At the rVV10 level, C8H4Cl2N2 [C2/c] (remark: doubtful) shows a hole conductivity effective mass (directional harmonic mean) of 1.847 m0.
According to DFT-PBEsol, VNbZnO6 [Cm, No. 8] (uniaxial strain ε = -1% along [100]) has a hole conductivity effective mass (directional harmonic mean) of 1.471 m0, an energy difference ΔE with respect to the unstrained lattice of 0.535 meV/atom and a uniaxial stress (tension positive) of -1.286 GPa.
At the DFT-PBEsol level, ordered Rb1.5K0.5CuSb [Pm, No. 6] (remark: doubtful) shows a hole conductivity effective mass (directional harmonic mean) of 1.878 m0.
At the DFT (r2SCAN) level, H8N2ClF [F-43m] (at 7.5 GPa) shows a hole conductivity effective mass (directional harmonic mean) of 1.480 m0.
At the DFT-PBEsol level, Ti2BaO5 [Pnma, No. 62] (biaxial ε∥ = +0.75%, (100) plane) shows a hole conductivity effective mass (directional harmonic mean) of 5.621 m0, an energy difference ΔE with respect to the unstrained lattice of 0.835 meV/atom and an avg. in-plane stress (+ = tension) of 1.459 GPa.
At the AM05 level, ordered ZnW0.5Mo0.5N2 [P-6m2, No. 187] (remark: doubtful: the gap is so narrow that the bands may be inverted) shows a hole conductivity effective mass (directional harmonic mean) of 0.734 m0.
At the DFT-PBEsol level, GaHg2NaS4 [I-42m, No. 121] ((001) in-plane biaxial strain of +2.25%, no out-of-plane cell relaxation) shows a hole conductivity effective mass (directional harmonic mean) of 0.277 m0, an energy difference ΔE with respect to the unstrained lattice of 7.936 meV/atom and an avg. in-plane stress (+ = tension) of 2.360 GPa.
At the vdW-DF3-opt2 level, ordered Mg0.25Cd0.5Hg0.25S [I-42m, No. 121] (uniaxial strain ε = +1.6% along [100]) shows a hole conductivity effective mass (directional harmonic mean) of 0.357 m0, an energy difference ΔE with respect to the unstrained lattice of 0.509 meV/atom and a uniaxial stress (tension positive) of 0.426 GPa.
According to SCC-DFTB (tight binding), C [C2/m, No. 12] (uniaxial strain ε = +0.5% along [100]) has a hole conductivity effective mass (directional harmonic mean) of 0.715 m0. As measured, unstrained C (diamond, Fd-3m) has a hole mass of 0.75 m_e (Hall effective mass).
At the GLLB-SC level, ilmenite-type ZnGeO3 ([0001], [1-100] shear strain component = +2.25%) (remark: doubtful) shows a hole conductivity effective mass (directional harmonic mean) of 2.757 m0.
According to hybrid DFT (HSE06), SrSbS4 [P-1, No. 2] (remark: doubtful) has a hole conductivity effective mass (directional harmonic mean) of 0.918 m0.
According to hybrid DFT (HSE06), HgBeSiSe4 [I-4, No. 82] (remark: doubtful) has a hole conductivity effective mass (directional harmonic mean) of 0.360 m0.
According to SOGGA, HgMg4Se2Te3 [R3m] has a hole conductivity effective mass (directional harmonic mean) of 0.229 m0.
According to DFT (r2SCAN), BaPtTeS6 [P-31c] has a hole conductivity effective mass (directional harmonic mean) of 1.874 m0 and a relative energy vs. P312 ordering of 0.127 meV/atom.
According to DFT (r2SCAN), FeZnLiO3 [C2, No. 5] (remark: doubtful) has a hole conductivity effective mass (directional harmonic mean) of 1.198 m0.
At the DFT (LDA) level, S [C2/c] (+4.5% shear strain between [010] and [001]) shows a hole conductivity effective mass (directional harmonic mean) of 0.302 m0, an energy difference ΔE with respect to the unstrained lattice of 2.222 meV/atom and a stress in shear of 0.732 GPa.
At the DFT (LDA) level, AlLiSe2 [I-42d, No. 122] shows a hole conductivity effective mass (directional harmonic mean) of 0.518 m0.
According to hybrid DFT (HSE06), LN-type SnZnO3 (remark: doubtful) has a hole conductivity effective mass (directional harmonic mean) of 2.406 m0.
According to HSE06+D3, C16H8F6O6S2 [P-1, No. 2] (under 0.5 GPa pressure) (remark: doubtful) has a hole conductivity effective mass (directional harmonic mean) of 2.915 m0.
At the r²SCAN+D3(BJ) level, C6H11NO2 [P-1, No. 2] (uniaxial strain ε = +0.5% along [010]) (remark: doubtful: a label or description may not fit the structure that was computed) shows a hole conductivity effective mass (directional harmonic mean) of 4.108 m0 and a uniaxial stress (tension positive) of 0.116 GPa.
According to HSE06+D3, HgO [P3221] (+0.75% biaxial strain in the (10-10) plane) (remark: doubtful) has a hole conductivity effective mass (directional harmonic mean) of 1.655 m0.
At the DFT (r2SCAN) level, CdCa3O4 [Pmmm, No. 47] (remark: doubtful) shows a hole conductivity effective mass (directional harmonic mean) of 1.088 m0.
At the hybrid DFT (HSE06) level, TaLa2LiO6 [P2_1/c, No. 14] (under 12 GPa pressure) (remark: doubtful) shows a hole conductivity effective mass (directional harmonic mean) of 1.330 m0.
At the DFT-PBEsol level, Sc6WO12 [R-3] (at 4.5 GPa) shows a hole conductivity effective mass (directional harmonic mean) of 1.160 m0.